First-principles data

crystal & symmetry & case & functional & result \\
\hline
BaAl2Te4 & P4/nbm & (100) surface, 4.2 Å film & DFT-HSE06 & calculated VBM–CBM gap 2.9 eV \\
La2Cu2O5 (lanthanum copper oxide) & Pbam & (100) facet, 8.1 Å film & r²SCAN+SOC & surface energy σ 1.6 J/m² \\